Calculated properties

r²SCAN+U+rVV10 gives Mn13V2O30 (space group R-3, #148) (remark: the magnetic order is undecided) a maximum local magnetic moment of 3.94 μ_B, a saturation magnetization of 0.89 T and a min(E_non-FM) − EFM of 0.0 meV per magnetic atom.

r²SCAN gives the (110) surface of MgTiPd2 (space group Fm-3m) a specific surface energy of 1.41 J/m².

r²SCAN predicts that Gd6MoO12 (space group R-3) has a maximum local magnetic moment of 6.83 μ_B, a saturation magnetization of 0.00 T and a min(E_non-FM) − EFM of -5 meV per magnetic atom.

r²SCAN gives a (010)-oriented surface of LiMg4RhF12 (space group Cmm2, #35) an E_vac − EF of 7.34 eV.

HSE predicts that CsScO2 (space group C2/c, #15) has a calculated VBM–CBM gap of 4.77 eV.

the study of a defect (r²SCAN, against HSE06's band edges) gives substitutional Cl on the S site in Cd4SeS3 (space group I-42m, #121) an E_f(defect) at EF = (EV + EC)/2 for the most favorable chemical potentials of -0.31 eV.

r²SCAN predicts that a (20-1)-oriented surface of Na2Zr7N10 (space group C2/m, #12) has a specific surface energy of 1.24 J/m².

r²SCAN gives MgBeSe2 (space group Pna21, #33) a modulus of elasticity in shear of 29 GPa and a modulus of elasticity of 76 GPa.

r²SCAN predicts that a (2-1-12)-oriented surface of Er6Cu6BeSi5 (space group P31m, #157) has a specific surface energy of 1.35 J/m².

r²SCANh gives Sr15LaTa7TcO24N8 (space group P1, #1) a formation enthalpy of -2.71 eV atom⁻¹.

r²SCAN predicts that the neutral O vacancy in orthorhombic scandium molybdate (O-rich conditions) has a formation enthalpy of 5.27 eV.

HSE06, as a correction to r²SCAN+rVV10 gives a (120)-oriented surface of InNHF (space group Pmn21, #31) (remark: a learned potential puts a cut that couldn't be used 0.19 J/m² lower) a HSE06 ionization potential of 7.09 eV and a HSE06 electron affinity of the most stable surface of 4.66 eV.

py-sc-fermi, on r²SCAN's energies with HSE06's band edges predicts that BeZnSn2As4 (space group I-4, #82) (put: acceptor, on: cation, density: saturated, kelvin: 300, level: hse06-edges) (remark: or more) has a log10 of the dissolved acceptor concentration in cm⁻³ of 20.7.

r²SCAN predicts that MgZn5Ti12O30 (space group Pm, #6) has a modulus of elasticity in shear of 70 GPa and a modulus of elasticity of 187 GPa.

LDA predicts that La2Pt5B2 (space group P4/mmm, #123) has a volumetric mass density of 14.04 g/cm³, an energy above the lowest-energy combination of other phases of 267 meV/atom and an electronic density of states at the Fermi level N(EF) of 0.40 per eV per atom.

r²SCAN gives the (331) surface of LiMgPt2 (space group Fm-3m) an E_vac − EF of 4.07 eV.